Calculated properties

With Boltzmann equation in r2SCAN, we obtain for NaMgCl3 [Pnma] (temperature: 300) a mean lattice thermal conductivity in r2SCAN at 300 K of 1.3 W/(m K), a lattice thermal conductivity in its worst direction at 300 K by the Boltzmann equation in r2SCAN of 1.21 W/(m K), a ratio of the best direction's lattice thermal conductivity to the worst's at 300 K by the Boltzmann equation in r2SCAN of 1.13, a mean width of the phonons, as a share of their frequency, at 300 K by the Boltzmann equation in r2SCAN of 5.80 % and a share of the lattice thermal conductivity that is tunnelling between modes at 300 K by the Boltzmann equation in r2SCAN of 34.00 %. With HSE06, we obtain for Hf7ZrO16 [P1] a theoretical band gap of 5.91 eV. With HSE06, we obtain for KSbO3 [R-3] (temperature: 300) a lattice thermal conductivity in its best direction at 300 K by the Boltzmann equation in HSE06 of 8.40 W/(m K), a mean lattice thermal conductivity with one isotope of each element at 300 K by the Boltzmann equation in HSE06 of 6.42 W/(m K), a share of the heat-carrying phonons' scattering that is by four-phonon collisions at 300 K by the Boltzmann equation in HSE06 of 6.4 %, a free path beyond which half of the heat is carried at 300 K by the Boltzmann equation in HSE06 of 33.9 nm, a lattice thermal conductivity along a at 300 K by the Boltzmann equation in HSE06 of 8.40 W/(m K) and a lattice thermal conductivity along b at 300 K by the Boltzmann equation in HSE06 of 8.40 W/(m K). Calculations on a (010)-oriented PrNdW2N6 surface [Pc] with r²SCAN yield a surface energy of 1.49 J/m2. Calculations on NpCoC2 [P4/nmm] with r²SCAN yield a net magnetic moment of 0.00 μB/atom. With r²SCAN, we obtain for YSi3O [P-3m1] a volume of 18.4 Å³/atom. Calculations on Cs2TlCuSnTe4 [P212121] with r²SCAN yield a net magnetic moment of 0.00 μB/atom. Calculations on GdAu3O6 [C2/c] with r²SCAN yield a shear modulus of 47 GPa and a Young's modulus of 124 GPa. With r²SCAN, we obtain for PaUTi [P-6m2] a density of 14.34 g/cm³, an energy above competing phases of 31 meV/atom, a cohesive energy of 5.53 eV/atom and a states at Fermi level of 0.67 per eV per atom. Calculations on NaZnSnAs [P212121] with r²SCAN yield a bulk modulus of 47 GPa. Calculations on SrPb4Se5 [P4/mmm] with AMSET without the carriers' screening of phonons (r2SCAN's bands fitted to HSE06's, with spin-orbit coupling) yield a share of polar phonons in the pure crystal's scattering of electrons at 600 K of 99 %, a ratio of the best axis's peak power factor with electrons at 600 K by AMSET to the worst axis's at that doping of 12.0, a peak power factor with electrons at 600 K by AMSET along the best axis of 9.4 μW/(cm K²), a conductivity with 10¹⁹ electrons per cm³ at 600 K by AMSET of 163 S/cm and a mobility with 10¹⁹ electrons per cm³ at 600 K by AMSET of 101 cm²/(V s). Calculations on triclinic copper tungstate [P-1] with r2SCAN+U with the gap of HSE06, with independent particles yield a film's extinction coefficient k at 193 nm of 1.50 and a film's refractive index n at 193 nm of 2.50.